DFT results

| Compound | Space group | System | Functional | Remark | Energy relative to the unstrained cell [meV/atom] |
|---|---|---|---|---|---|
| W2Mo3N5 | P-6m2 | +2.4% uniaxial strain along [0001] | LDA | doubtful: it includes the strain energy of another functional's geometry | 26.64 |